DFT results

- zinc-blende GaAs [F-43m], -1% biaxial strain in the (110) plane: GFN1-xTB (tight binding) energy relative to the unstrained cell 1.588 meV/atom, mean in-plane stress, positive in tension -1.075 GPa